| compound | symmetry | system | functional | result | experiment |
|---|---|---|---|---|---|
| Ti4O5 | No. 87 | (001) biaxial strain, ε = +1% | r2SCAN | unit-cell parameter a 6.662 Å; unit-cell edge length c 4.124 Å; mass per unit volume 4.925 g cm⁻³; average distance from each atom to its closest neighbor 2.042 Å; minimum first-shell distance around Ti 2.015 Å; d_max from Ti to its first coordination shell 2.142 Å | unstrained Ti4O5 (tetragonal, I4/m): a = 6.632, c = 4.156 Å (phase stable below 720 C, X-ray diffraction) |
| Ti3Co2Cu2 | No. 139 | at 3 gigapascals | r2SCAN | unit-cell parameter a 3.020 Å; unit-cell edge length c 20.19 Å; mass per unit volume 7.009 g cm⁻³; average distance from each atom to its closest neighbor 2.539 Å | - |